CdMgO₂ (space group No. 160) by DFT (LDA) (remark: doubtful) → hole conductivity effective mass (directional harmonic mean) 0.580 m₀
RhIrBaO₆ (space group No. 149) by DFT-PBEsol → elastic constant C33 91.20 GPa, elastic constant C44 30.09 GPa, Poisson's ratio (Hill) 0.341, polycrystalline P-wave velocity 4.551 km/s, transverse acoustic velocity vT in polycrystalline form 2.234 km/s, elastic-constant Debye temperature TD 305.3 K
HgCa₂O₃ (space group No. 166), keeping the Cd₂HgO₃ lattice by DFT-PBEsol → min. optical phonon freq. at Γ (imag. as negative) 96.07 cm^-1
In₂YTe₂S₂ (space group No. 8), keeping the ScIn₂Te₂S₂ lattice by DFT-r2SCAN → average DOS within approximately ±0.2 eV of the Fermi level 0.300 states/eV per atom
AlSc₂Y₃N₆ (space group No. 12) by MACE-MPA-0 (machine-learned potential) → average volume per atom 13 Å^3/atom
hafnium ditelluride (space group No. 186), +2% biaxial strain in (0001), no Poisson relaxation by rev-vdW-DF2 → average DOS within approximately ±0.2 eV of the Fermi level 0.272 states/eV per atom, strain energy 5.855 meV atom⁻¹, half-trace of the in-plane stress tensor (compression negative) 1.628 GPa
CrNb₃C₄ (space group No. 221), +2% equibiaxial strain in (001) by DFT-HSE06 → average volume per atom 11 Å^3/atom
NiInSn (space group Ima2) by DFT-PBEsol → average volume per atom 18 Å^3/atom